4H-SiC (P6_3mc), Ge_Si-V_C pair, hk pair with h on the Si sublattice and k on the C sublattice, net magnetic moment 1 μB when the charge is +1 and 0 μB when it is 0
functional: HISS
remark: a lower electronic state was found; such values missed their lab check
vertical luminescence energy for conduction-band electron capture, initial defect charge +1: 0.90 eV
vertical absorption energy for exciting an electron from the defect at charge 0 to the conduction band: 2.37 eV
Eem^vert (h⁺ capture, initial q = 0): 1.31 eV
vertical photoionization energy for hole emission from charge state +1: 2.79 eV